{"formula": "Ni4N", "sg": "Pm-3m", "case": "+2.4% biaxial strain in the (001) plane", "xc": "DFT-LDA", "net magnetic moment μ [μB per atom]": 0.30}
{"formula": "Zr₂Co₂Au", "sg": "Immm", "xc": "DFT (PBEsol)", "net magnetic moment μ [μB per atom]": 0.06}
{"formula": "YMn₂Ga₂C", "sg": "P4/mmm", "xc": "r2SCAN meta-GGA", "net magnetic moment μ [μB per atom]": 0.89}
{"formula": "ZrMn₂O₆", "sg": "P3̄1m", "case": "at p = 7.5 GPa", "xc": "DFT (PBEsol)", "remark": "not the ground state", "net magnetic moment μ [μB per atom]": 0.67}
{"formula": "MoTlOCl4", "sg": "C2", "case": "+1.5% biaxial strain in the (100) plane", "xc": "M05-2X", "net magnetic moment μ [μB per atom]": 0.14}
{"formula": "AgMnInS3", "sg": "P1", "case": "+2% biaxial strain in the (001) plane", "xc": "DFT (PBEsol)", "net magnetic moment μ [μB per atom]": 0.00}
{"formula": "TiPt2Se4Te2", "sg": "P-3m1", "xc": "r2SCAN+SOC", "net magnetic moment μ [μB per atom]": 0.02}
{"formula": "Ti₂CuAl₃", "sg": "R3̄m", "case": "ε_biax = +0.75% in the (112̄0) plane", "xc": "r2SCAN meta-GGA", "net magnetic moment μ [μB per atom]": 0.31}